Computed values

transition-state theory on r2SCAN+rVV10 gives the reaction [C3H7O]* + Mo(CO)6 → [C3H7O]Mo(CO)5* + CO at a full inhibitor layer of isopropanol (bound by iPrOH → C3H7O* + ½ H2; 5.0 per nm²) on bare TiN(100) (1.78 nm² cell, gas at 10 Pa) (remark: not checked against measurements; from a constrained structure, not a true saddle; its electronic state is in doubt; with estimated vibrations) a log10 of the frequency factor for reaction of the adsorbed molecule in s⁻¹ at 250 °C of 10.6.
transition-state theory on r2SCAN+rVV10 predicts that the reaction O-[C3H9Si]* + Ru(EtCp)2 → O-Ru(EtCp)* + [C3H9Si]EtCp (Ru(EtCp)2 = bis(ethylcyclopentadienyl)ruthenium) at a full inhibitor layer of (dimethylamino)trimethylsilane (bound by SiMe3(NMe2) + H* → SiC3H9* + C2H7N; 3.1 per nm²), less one molecule per cell, on hydroxylated monoclinic HfO<sub>2</sub>(-111) surface with 2.3 terminal and 2.3 bridging OH groups per nm² (1.31 nm² cell, gas at 10 Pa) (remark: not checked against measurements; from a constrained structure, not a true saddle; the reference layer relaxed to a lower form; with estimated vibrations) has a log10 of the frequency factor for reaction of the adsorbed molecule in s⁻¹ at 250 °C of 13.2 and a log10 of the rate constant from the adsorbed state in s⁻¹ at 250 °C of -30.6.